GGA-PBEsol gives a Cu_Ni center (next to 8 Ni and 4 Pt) in PtNi3 [Cmmm] (4.17% Cu-doped) an a-axis length of 5.099 Å, a lattice parameter b of 7.078 Å, a unit-cell parameter c of 2.612 Å, an average distance from the impurity site to the 12 nearest atoms of 2.567 Å and a relative change in volume per atom of 0.227 %.
GGA-PBEsol predicts that a Cl_B center (site 1 of 2) in TaNbB2 [Amm2] (12.5% Cl-doped) has an a-axis length of 3.299 Å, a lattice parameter b of 3.285 Å, a unit-cell parameter c of 8.618 Å, an average distance from the impurity site to the 2 nearest atoms of 2.331 Å and a relative change in volume per atom of 4.585 %.
GGA-PBE gives In6P5As [P3m1] an a-axis length of 4.228 Å and a unit-cell parameter c of 20.84 Å.
LDA gives PrOCl [P4/nmm] an a-axis length of 3.917 Å, a unit-cell parameter c of 6.682 Å, a density of 6.231 g/cm^3, an avg. NN distance r_NN of 2.535 Å and a minimum atomic pair distance r_min of 2.292 Å. Experiment gives it a = 4.051, c = 6.802 Å (PbFCl type, 298 K).
GGA-PBEsol gives 2H-SiC [P63mc] an a-axis length of 3.076 Å and a unit-cell parameter c of 5.048 Å. Experimentally, it has a = 3.079, c = 5.053 Å (2H wurtzite, single crystal, X-ray diffraction).
PBE+D3(BJ) gives an As_S center (site 1 of 2) in Pt4S2Se5Te [Cm] (16.7% As-doped) an a-axis length of 11.76 Å, a lattice parameter b of 3.769 Å, a unit-cell parameter c of 11.68 Å, an average distance from the impurity site to the 3 nearest atoms of 2.535 Å and a relative change in volume per atom of -0.552 %.
r²SCAN gives SbPbAsO6 [P312] an a-axis length of 5.114 Å, a unit-cell parameter c of 5.456 Å, a density of 6.718 g/cm^3, an avg. NN distance r_NN of 1.947 Å and a minimum atomic pair distance r_min of 1.853 Å.
GGA-PBE predicts that a Sb_Ge center in GeSi5 [P-3m1] (site fraction 1/6) has an a-axis length of 3.911 Å, a unit-cell parameter c of 19.21 Å, an average distance from the impurity site to the 4 nearest atoms of 2.584 Å and a relative change in volume per atom of 0.922 %.
GGA-PBE predicts that a Mo_Nb center in Li2TaNbO6 [R-3] (site fraction 1/4) has an a-axis length of 5.203 Å, a unit-cell parameter c of 13.85 Å, an average distance from the impurity site to the 6 nearest atoms of 1.961 Å and a relative change in volume per atom of -0.311 %.
GGA-PBEsol gives Sn3HfO8 [Pmmm] an a-axis length of 3.202 Å, a lattice parameter b of 6.761 Å, a unit-cell parameter c of 6.788 Å, a density of 7.487 g/cm^3, an avg. NN distance r_NN of 2.068 Å and an average bond length from Sn to its 6 closest atoms of 2.070 Å.
r²SCAN predicts that a Si_Al center (site 3 of 4) in TiMoAl4 [Amm2] (site fraction 1/24) has an a-axis length of 3.890 Å, a lattice parameter b of 3.869 Å, a unit-cell parameter c of 12.13 Å, an average distance from the impurity site to the 12 nearest atoms of 2.789 Å and a relative change in volume per atom of -0.395 %.
GGA-PBE predicts that rock-salt LuN has an a-axis length of 4.734 Å, a density of 11.83 g/cm^3, an avg. NN distance r_NN of 2.367 Å and an average bond length from Lu to its 6 closest atoms of 2.367 Å. Measurements on it find a = 4.76 Å and a density of 11.59 g/cm³ (cubic, theoretical density).